Calculated properties

According to HSE, C on Si's site next to interstitial C in 4H-SiC (P63mc) (in its lowest form at each charge) (remark: the spin is unsure; not checked against measurements) has a change in formation energy at a hydrostatic volume change of -1.5% (charge 0) of 24 meV, a change in formation energy at a hydrostatic volume change of +1.5% (charge 0) of -24 meV, a change in formation energy at -2% biaxial strain in the (001) plane (charge 0) of -14 meV, a change in formation energy at +2% biaxial strain in the (001) plane (charge 0) of -31 meV, a change in formation energy at -1% strain under uniaxial stress along [100] in the most favourable orientation (charge 0) of -146 meV and a change in formation energy at +1% strain under uniaxial stress along [100] in the most favourable orientation (charge 0) of -79 meV.